Computed values

Compound  System  Functional  Remark  E_act vs. separately adsorbed reactants [eV]
reaction of adsorbed Rh(acac) with adsorbed O to give adsorbed Rh(CH3C(O)CHC(CH2)O) and adsorbed OH on Rh(100)  acac: acetylacetonate  RPBE//rev-vdW-DF2  -  1.05
H2O(a) + O(a) → 2 OH(a) step at the iridium (100) surface  -  RPBE//rev-vdW-DF2  a lower minimum lies just before the saddle; the top lies below the separated reactants or products  -0.05
the reaction Ru(EtCp)(dmpd)* + O* → Ru(cyclo[C(CH2CH3)CCHCHCH])(dmpd)* + OH* on Ru(10-15) precovered with 5.9 O per nm²  1.69 nm² cell, dmpd: 2,4-dimethylpentadienyl  optB88-vdW//rev-vdW-DF2  the same calculation in rev-vdW-DF2 missed its lab check on clean surfaces' barriers; the layer rearranges into a higher form than its reference, and a lower one may exist; the barrier may be far too high, as the path may not begin at the reactant's lowest pose; the search may have missed a lower arrangement of the layer  1.99